DFT results

According to GGA-PBEsol, the band of the O-H stretch of hydrogen-bonded OH bonded to two Al (the highest in wavenumber of 4 such; one mode per cell) at the reacting site after the step O-H* + (O)2HfCl2* → (O)3HfCl* + HCl (earlier: HfCl4 binds at O-H and loses Cl as HCl, then the grafted group loses Cl as HCl to another O-H) on hydroxylated α-Al2O3(0001) (15.3 bridging OH/nm²) (computational cell 1.4 nm² in area) (remark: such values missed their lab check in r2SCAN+rVV10; the product may have lower forms) has a harmonic wavenumber of 3660 cm-1.
According to r2SCAN+rVV10//rev-vdW-DF2, the decomposition of SiBrN(CH3)2* into SiN(CH3)2* and Br* over the Mo/Si-terminated (110) facet of MoSi2 in its tetragonal phase (remark: not checked against measurements) has a reaction energy (each species adsorbed separately) of -0.04 eV.
According to r2SCAN meta-GGA, one impact of a neutral 25 eV Ar atom on fluorinated m-HfO2(-111) (18.3 F/nm²) (incident at 30° from the normal, on a line that passes 1.02 Å from F 1.2 Å above the top and 1.97 Å from F 1.0 Å above the top, slab at 0 K, at the moment of the greatest force on the projectile) (remark: not checked against measurements; one trajectory, not a mean) has a potential energy (relative to the slab at rest and the projectile far away) of 6.81 eV.
According to LAK on r2SCAN geometries, a Zn atom (bonded to 3 O and 1 H; to 4 O without the defect; 1.65 Å from the defect) at an O vacancy holding one H (charge -1; as H on metal; the missing O was bonded to 2 In and 1 Zn; nearest metals In at 1.8 Å, In at 1.9 Å, Zn at 2.2 Å, Ga at 3.3 Å and Zn at 3.5 Å) in a-InGaZnO4 (cooling rate 3 K/ps) (remark: such values missed their lab check; a learned potential made the glass; it may ionize in a larger cell; metals trap two of the electrons, and in HSE06 such forms are almost never as stable as charge +1; the sign means little, as η is near 1) has a quadrupole coupling C_Q of ⁶⁷Zn of -28.0 MHz.
According to RPBE//r2SCAN+rVV10, the etch step (*Si)2(*SiF)SiF → the surface without it + SiF2(g) (SiF2 leaving, with its neighbour's F; doped with P; P in place of a subsurface Si, two bonds from the site) on Si(100)-(2×1):F with one F per dimer atom (simulation box with 1.18 nm² in-plane area) (remark: r2SCAN+rVV10 missed its lab check on desorption; for the first to leave a perfect terrace; for very heavy doping, and the dopant's effect is uncertain by about 0.1 eV) has a desorption energy of the gaseous product of -0.15 eV.
At the ωB97M-V without VV10//ωB97X-D3(BJ) level, gaseous TeMe(OtBu) (name: (tert-butoxo)(methyl)tellurium) shows a dipole moment of 1.50 D.
According to r2SCAN ΔSCF on r2SCAN+rVV10 geometries, a surface Zn atom (bonded to 3 O, and to Br of the adsorbate; level with the adsorbate-free surface's top heavy atom; Zn-O 1.89 to 1.99 Å, Zn-adsorbate Br 2.59 Å) beside reacted HBr (split into Br (on Zn) and H (on O)) on clean (10-10) surface of wurtzite ZnO (coverage = 0.75/nm2) (remark: its lab check passed, but had no case like this; other products may be lower) has a core-level Zn 2p3/2 binding-energy shift (relative to the substrate's own line) of 0.33 eV, an initial-state part of the Zn 2p3/2 shift (relative to the substrate's own line) of 0.24 eV and a final-state (screening) part of the Zn 2p3/2 shift (relative to the substrate's own line) of 0.09 eV.
According to GGA-PBEsol, C diffusion in bulk Ir (remark: the same calculation in r2SCAN missed its lab check) has a migration barrier of the interstitial C of 1.73 eV.
According to harmonic transition-state theory on rev-vdW-DF2, the reaction MoCp(CO)2(NO)* + O* → Mo(CO)2(NO)* + cyclo[CH(O)CHCHCHCH]* on Mo(321) precovered with 10.8 O per nm² (slab area 1.67 × 10⁻¹⁴ cm² per cell) (remark: this method missed its lab check on clean surfaces' barriers; the surface itself rearranges; the layer rearranges into a higher form than its reference, and a lower one may exist; only an estimate, as no saddle converged; may be too fast, as any rise to the separated fragments isn't counted) has a log10 of the forward rate constant in s⁻¹ (200 °C, per site at unit coverages) of -44.9, a log10 of the forward rate constant in s⁻¹ (300 °C, per site at unit coverages) of -34.6 and a log10 of the forward rate constant in s⁻¹ (400 °C, per site at unit coverages) of -27.4.
According to r2SCAN meta-GGA, an O vacancy near the interface of SiO2 on Si0.5Ge0.5(001) strained to Si (0.9 Å into the Si0.5Ge0.5 from interface 1, total charge 0, reaction: Si-Si + HF → Si-F + H-Si) (remark: one path at one site in one model; the reactants have a lower arrangement; only H's modes are counted, with one too many at the saddle; not checked against measurements) has a zero-point correction to the forward barrier (with hydrogen) of -0.078 eV, a zero-point correction to the forward barrier (with deuterium) of -0.055 eV, a zero-point correction to the reverse barrier (with hydrogen) of -0.003 eV, a zero-point correction to the reverse barrier (with deuterium) of -0.002 eV, a zero-point correction to the reaction energy (with hydrogen) of -0.075 eV and a zero-point correction to the reaction energy (with deuterium) of -0.053 eV.
At the ωB97M-V//ωB97X-D3(BJ) level, gaseous TaCl3(Me-amd) (name: trichloro(N,N'-dimethylacetamidinato)tantalum) (remark: not checked against measurements; a ground state's spin is unsure; spin-contaminated) shows an adiabatic electron affinity of 1.12 eV.
At the rev-vdW-DF2//r2SCAN+rVV10 level, the reaction O-SiMe3* + Zr(NMe2)4 → O-Zr(NMe2)3* + SiMe3(NMe2) (inhibitor's displacement; following O-H* + SiMe3(NMe2) → O-SiMe3* + HNMe2; the grafted Si is bonded to one O of the surface) on silanol-terminated SiO2(101) in the α-cristobalite structure, αOH = 4.9 OH/nm² (single silanols only) (slab model with a 1.63 nm² lateral cell) (remark: not checked against measurements; includes a rearrangement after desorption; other bonds change too) shows a desorption energy of the gaseous product of -0.65 eV.
According to ωB97M-V/SMD//B3LYP-D4, the solution-phase Si-Si bond oxidation of SiF3-SiH3 (Si cluster model, oxidizer: H2SO5, solvent: water) (stepwise oxidation by 1 molar preassociated etchant with 3 added explicit waters) (remark: this method missed its lab check; in ωB97M-V/SMD it lies below a neighboring minimum, so is no barrier from that side) has a Gibbs energy of the first transition state relative to the separated reactants (Si-O forms and H transfer, 25 °C) of 58.7 kJ/mol.
According to r2SCAN meta-GGA, an O atom (bonded to 3 Ga; 3.41 Å from the defect) at an O vacancy (charge 0; the missing O was bonded to 3 Ga; nearest metals Ga at 1.5 Å, Ga at 1.7 Å, Ga at 2.4 Å, Ga at 3.1 Å and Ga at 3.4 Å) in amorphous gallium zinc oxide with an atomic Ga:Zn ratio of 5:1 (remark: such values missed their lab check; a learned potential made the glass) has a quadrupole coupling C_Q of ¹⁷O of 4.84 MHz and a field-gradient asymmetry η of 0.32.
According to GGA-PBEsol, H diffusion along the Σ13 (320)[001] symmetric tilt grain boundary in fcc Cu (remark: the same calculation in r2SCAN missed its lab check) has a segregation energy from its most stable site in bulk Cu (negative if bound) of -0.25 eV.
At the r2SCAN+rVV10 level, rock salt Al0.67Sc0.33N with P on 2.08% of the anion sites (stress-free, one quasi-random Al32Sc16PN47 cell) shows a volume per cation site of 19.04 Å³.
At the RPBE//r2SCAN+rVV10 level, initially adsorbate-free CoSi2(111) with an outermost Si-Co-Si trilayer, bearing 8.2 adsorbed Cl atoms per nm² (periodic surface cell, 1.10 nm² in area) shows a work function of 5.65 eV and a change in work function from the unmodified surface of 0.60 eV.
At the HISS level, Pd_Ga in gallium phosphide (GaP) (N↑ − N↓ equivalent to 3 μB at q = 0 and 2 μB at q = -1) (remark: the spin is unsure) shows a mass-weighted displacement ΔQ between the charge states (0/-1) of 2.53 amu^½ Å and a largest displacement of an atom between the charge states (0/-1) of 0.13 Å.
According to DD-PBE0 on HSE06 geometries, the (C_N + V_B) complex in h-boron nitride (at the measured lattice, charge -1, spin 1/2, about C1 symmetry, nucleus: N with 3 B at 1.44 to 1.47 Å, 2.79 Å from the atom with the most spin) (remark: a lower, rearranged state exists) has an isotropic ¹⁴N hyperfine coupling a of 0.69 MHz, an axial ¹⁴N hyperfine coupling b (A∥ = a + 2b) of 1.52 MHz, a quadrupole coupling eQVzz/h of ¹⁴N of -0.58 MHz and a net spin on the atom (in its Voronoi cell) of 0.027 electrons.
At the RPBE on r2SCAN geometries level, indium diffusion by exchange with a vacancy in titanium nitride (TiN) (Fm-3m) (substitutional on the N site, paired with V_N) (remark: the same calculation in r2SCAN missed its lab check; an upper bound) shows an activation energy of diffusion at a fixed vacancy concentration of 2.64 eV.
According to r2SCAN meta-GGA, an H on metal at an O vacancy holding two H (charge +2) in amorphous In-Ga-Zn oxide (In:Ga:Zn = 1:2:1) (remark: such values missed their lab check, which had only other elements; a learned potential made the glass; some sites include a lasting rearrangement of the glass) has a size of the quadrupole coupling C_Q of ²H (mean over 8 sites) of 0.059 MHz, a size of the quadrupole coupling C_Q of ²H (lowest of 8 sites) of 0.034 MHz, a size of the quadrupole coupling C_Q of ²H (highest of 8 sites) of 0.079 MHz and a scatter (1σ) of the size of the quadrupole coupling C_Q of ²H (over 8 sites) of 0.016 MHz.
According to HSE06 hybrid DFT, As_i in tungsten trioxide (WO3) (P2_1/c) (remark: this charge state isn't settled) has a distance from the As atom to its nearest neighbour, O (charge +5) of 1.82 Å.
At the r2SCAN+rVV10 level, an isolated Ag adatom on strained W(110) (in-plane εxx = εyy = −3%) (remark: not checked against measurements) shows a hopping diffusion barrier in the easiest direction of 0.204 eV.
According to r2SCAN meta-GGA, a Si dangling bond (backed by three N) near the interface of Si3N4 on the polar faces of Al0.25Ga0.75N (1.0 Å into the amorphous Si3N4 from interface 2, the N face, (000-1), of Al0.25Ga0.75N against Si3N4, total charge 0, reaction: Si-H + HCl → Si-Cl + H2) (remark: one path at one site in one model; not checked against measurements) has a forward barrier of 0.63 eV, a reverse barrier of 0.71 eV and a reaction energy (final less initial state) of -0.08 eV.
According to r2SCAN meta-GGA, Sc at the coincidence interface of Mo(110) with Al-terminated α-Al2O3(0001) (most stable site, one solute atom per 0.77 nm², matched at 11:4 surface cells, rotated by 7.1°, Al2O3 strained by 2.4% and -3.9%) (remark: an idealized interface, with no sites tried inside the Al2O3) has a shortest Sc-O distance from the solute of 1.95 Å, a Bader charge of the Sc solute of 1.80 e and a Voronoi volume of the Sc solute of 14.2 Å³.
At the HSE06 hybrid DFT level, the (Cd_Ca + V_Ca) complex in calcium fluoride (CaF2) (Fm-3m) (minimum-energy geometry along the jump path) (remark: a rival form or path lies close; not checked against measurements) shows an isotropic principal value of the elastic dipole (positive if it expands the crystal) (charge -2, Fermi level at the valence band top) of 9.2 eV.
According to HSE06 on r2SCAN geometries, an O atom (bonded to 2 In and 1 Ga; to 3 In and 1 Ga without the defect; 2.95 Å from the defect) at an O vacancy (charge +2; the missing O was bonded to 1 In and 2 Ga; nearest metals Ga at 2.6 Å, In at 2.7 Å, In at 2.9 Å, Ga at 2.9 Å and Ga at 3.5 Å) in amorphous indium gallium oxide with an atomic In:Ga ratio of 2:1 (remark: such values missed their lab check; a learned potential made the glass; includes a lasting rearrangement of the glass) has a quadrupole coupling C_Q of ¹⁷O of 5.32 MHz.
According to finite-field PBEsol, those unreacted O-H bonds that were held in place (1 per cell) around the step O-H* + HfCl4 → O-HfCl3* + HCl on hydroxylated (-111) face of monoclinic-phase ZrO2 with bridge-bonded OH at an areal density of 4.5 nm⁻² (computational cell 1.3 nm² in area) (remark: not checked against measurements; the product may have lower forms; each bond is taken as a local mode) has a summed infrared intensity of their stretches (after the step, field normal to the surface) of 7 km/mol.
At the r2SCAN meta-GGA level, Sn at the Ir(111)/α-quartz SiO2(0001) coincidence interface with O-terminated SiO2 (areal solute density 1/0.83 nm⁻², commensurate 13:4 surface cells, θ = 13.9°, ε(SiO2) = -0.4%, -0.4%) (remark: this method missed its lab check; an idealized interface, with no sites tried inside the SiO2; the partner has distorted; the fracture surfaces are metastable; the bare oxygen-rich face may have a lower form) shows a Rice-Wang change in the work of separation per solute atom (negative if embrittling) (solute on the Ir fracture surface) of -0.04 eV and a change in the work of separation per area (solute on the Ir fracture surface) of -0.01 J/m².
According to r2SCAN+rVV10, W-site-doped 2H-WSe2 (P63/mmc) with an atomic ratio Re/(W + Re) of 2% (3.2×10²⁰ cm⁻³) (bulk layered crystal, periodic array of neutral dopants, at the undoped r2SCAN+rVV10 lattice, site symmetry mm2) (remark: not checked against measurements; another form is close in energy, and other methods may prefer it) has a mean nearest-neighbor distance of Re of 2.518 Å, a shortest nearest-neighbor distance of Re of 2.483 Å, a longest nearest-neighbor distance of Re of 2.535 Å, a displacement of Re from the lattice site of 0.16 Å, a magnetic moment per dopant of 0.99 μB and a mean nearest-neighbor distance of the replaced atom in the undoped host of 2.533 Å.
At the RPBE//rev-vdW-DF2 level, SiH2I2 adsorbed on Si-terminated TaSi2(10-12) precovered with 7.9 CH3 per nm² (1.53 nm² cell) (remark: the same calculation in rev-vdW-DF2 missed its lab check on clean surfaces; the surface itself rearranges; an adsorbed state may be short-lived; it may split as it lands; the layer has a lower arrangement that the search missed; it binds differently on the clean surface) shows a change in adsorption energy from the clean surface (positive if weaker) of 0.23 eV.
According to HSE06-D3(BJ)//r2SCAN+rVV10, the reaction H2 → H* + H* (dissociative adsorption) on bare p(2×2) reconstruction of Ge(100), dimers buckled (slab model with a 1.28 nm² lateral cell) (remark: r2SCAN+rVV10 missed its lab check on barriers) has an activation barrier (from the adsorbed state) of 0.75 eV, a transition-state energy (relative to the separated reactants) of 0.65 eV, a reverse barrier of 1.62 eV and an overall barrier (largest rise from any state to a later one) of 0.75 eV.